Task: estimate the r²SCAN result for O2TlY2 in I4/mmm, #139.
Answer: density 6.67 g/cm³, energy above competing phases 56 meV/atom, cohesive energy 5.87 eV/atom and states at Fermi level 0.43 per eV per atom

Task: estimate the r2SCAN+rVV10 result for Tl2Bi2SnO6 in P-3.
Answer: density 8.29 g/cm³, energy above competing phases 73 meV/atom and cohesive energy 4.04 eV/atom

Q: What does r²SCAN give for K4PdH4Te in I4/mmm?
A: The magnetic moment is 0.00 μB/atom.

Task: estimate the r²SCAN result for La4LiY in P6_3/mmc, #194.
Answer: formation energy 0.04 eV/atom